YPd3Au4 [Immm], (100) surface, 4.0 Å film by HSE06 => electronic DOS in a window of about ±0.2 eV centered on the Fermi energy 0.317 states/eV per atom
LaCoPoO6 [P312] by PBEsol (remark: without LO-TO splitting) => highest phonon wavenumber at q = 0 (without LO–TO splitting) 640 cm⁻¹
Ga2AlN2P [Imm2] by PBEsol => E_f -0.54 eV/atom
ordered Zr0.25Ti0.75Te2, Bi_{Te} center (next to 3 Ti) in a sheet, 1-in-24 replacement by PBEsol => calculated HOMO-LUMO gap 0.000 eV
(11-20) CaYS2 surface [P6_3/mmc], d_slab = 3.9 Å by r²SCAN => mean NN distance 2.639 Å, slab thickness between the outermost nuclei 1.981 Å, min. internuclear distance 2.609 Å
NbAuIn [P6_3/mmc] by PBEsol+DMFT => largest local d moment surviving at long times in the paramagnet 0.391 μ_B, largest unscreened (instantaneous) d-shell local moment 1.841 μ_B, effective mass enhancement 1.266
(11-20) CoPdNi3 surface [R3m], d_slab = 3.8 Å by r²SCAN => mean NN distance 2.365 Å, slab thickness between the outermost nuclei 2.808 Å, min. internuclear distance 2.172 Å
LaBrI2 [P21/m], (010) surface, 11.4 Å film by vdW-DF2 => calculated band-gap energy 1.95 eV
MoFePtNi [I-4m2] by r²SCAN (remark: doubtful) => cell length a 3.675 Å, unit-cell parameter c 7.842 Å, density 12.72 g/cc, mean NN distance 2.599 Å, min. internuclear distance 2.599 Å
LiN3 (lithium azide) [C2/m] by r²SCAN => V/N 10.5 Å^3/atom
Pd3AuZn4 [P4/mmm] by r²SCAN+SOC => electronic DOS in a window of about ±0.2 eV centered on the Fermi energy 0.276 states/eV per atom
NiAl2O4 (nickel(II) aluminate) [I4_1/amd], Pb_{Al} center, 1-in-8 replacement by BEEF-vdW (remark: doubtful: it includes the strain energy of another functional's geometry) => substitutional energy 6.84 eV
Mo2CrPtN [P4/mmm], neutral V_{Mo} center, relative to the pure elements, supercell of 30 atoms by SevenNet-0 (machine-learned potential) => ΔE_f 1.32 eV
BaZrGeO5 [C2/c], Al_{Ge} center, 1-in-4 replacement by HSE06 => calculated maximum gap around the Fermi energy 3.277 eV, calculated HOMO-LUMO gap 2.134 eV, net spin magnetic moment per cell 1 μ_B, maximum spin magnetic moment on a single atom 0.736 μ_B
(100) BaSrSi surface [Pnma], d_slab = 8.4 Å by HISS+SOC => calculated band-gap energy 0.47 eV
CoNi6Ge4 [P3m1], neutral Ge_{i} center, simulation box of 33 atoms by HSE06 (remark: doubtful: the average over energy may be far from the value at the Fermi level itself, and can even change the other way) => electronic DOS in a window of about ±0.4 eV centered on the Fermi energy 0.360 states/eV per atom
Sr3Au3Al2 [P2_1/m], Ag_{Au} center (8-fold site), 1-in-12 replacement by r²SCAN => substitutional energy 1.15 eV
W5TaMo3 [Imm2] by PBEsol => V/N 15.8 Å^3/atom
Sc2RhPd [P4/mmm] by MACE-MPA-0 (machine-learned potential) => V/N 17.4 Å^3/atom
(110) V5Cr4Zn surface [P4/mmm], d_slab = 8.2 Å by HSE06 => calculated band-gap energy 0.00 eV
Ba4IrCuZn2 [P-6m2] by r²SCAN => V/N 37.4 Å^3/atom
Cu2CdSnSe2Te2 [Fmm2] by r²SCAN (remark: doubtful: the average over energy may be far from the value at the Fermi level itself, and can even change the other way) => electronic DOS in a window of about ±0.4 eV centered on the Fermi energy 0.124 states/eV per atom
YScInN3 [Pmmn] by r²SCAN => V/N 12.9 Å^3/atom
CsAgBr2Cl [I4/mmm], neutral Br_{Cl} center, relative to the pure elements, supercell of 30 atoms by SCAN (remark: doubtful: it includes the strain energy of another functional's geometry) => ΔE_f 0.24 eV
Sc4IrAl3 [Pmmm], neutral Sc_{Al} center (next to 6 Al and 8 Sc), simulation box of 32 atoms by HSE06 => electronic DOS in a window of about ±0.4 eV centered on the Fermi energy 0.405 states/eV per atom
Ti2RhCuAl8 [P4/mmm] by v2-sregTM => electronic DOS in a window of about ±0.4 eV centered on the Fermi energy 0.532 states/eV per atom
scheelite-type LuVO4 [I41/a], Er substituting for V, 1 in 4 by PBEsol => cell length a 5.068 Å, unit-cell parameter c 10.86 Å, average of the 4 shortest interatomic distances from the doping site 2.051 Å, ΔV/V (per-atom volumes) 3.871 %
stannite Cu2ZnGeSe4 [I-42m], Ti substituting for Ge, 1 in 4 by r²SCAN => cell length a 5.593 Å, unit-cell parameter c 11.16 Å, average of the 4 shortest interatomic distances from the doping site 2.419 Å, ΔV/V (per-atom volumes) 0.228 %
MgFe6Ge6 [P6/mmm], neutral Fe_{Ge} center (site 2 of 3), relative to the pure elements, supercell of 39 atoms by r²SCAN => ΔE_f 0.26 eV
ZrPt3Al2 [P6_3/mmc], Ni_{Al} center, 1-in-12 replacement by HSE06 (remark: doubtful) => substitutional energy 1.64 eV
orthorhombic La2CoO4 [Cmce], P substituting for O (6-fold site), 1 in 16 by r²SCAN => cell length a 5.572 Å, lattice constant b 12.92 Å, unit-cell parameter c 5.593 Å, average of the 2 shortest interatomic distances from the doping site 2.092 Å, ΔV/V (per-atom volumes) 5.330 %
(100) SrTe2 surface [I4/mcm], d_slab = 13.8 Å by PBEsol => ionization potential 4.55 eV